Calculated properties

Ag_6 on clean Ti-terminated TiN(111) (lowest form found, unreacted with the surface) was studied in r²SCAN+rVV10 (remark: this method missed its lab check; a larger cell may hold a lower, longer shape; the program warned about an electronic state; the slab's magnetism may be an artefact), where its binding energy per atom against isolated adatoms (positive if bound) equals 0.20 eV and its energy to detach one atom as an isolated adatom equals 0.29 eV.